Calculated properties

- RhO(CH2CHCH2) adsorbed on the Rh (100) facet: rev-vdW-DF2 internal C-H bond length of the adsorbate 1.18 Å, internal Rh-O bond length of the adsorbate 1.93 Å
- CH4 adsorbed on Si-terminated NiSi2(111) precovered with 5.2 CH3 per nm², 1.15 nm² cell: rev-vdW-DF2 internal C-H bond length of the adsorbate 1.10 Å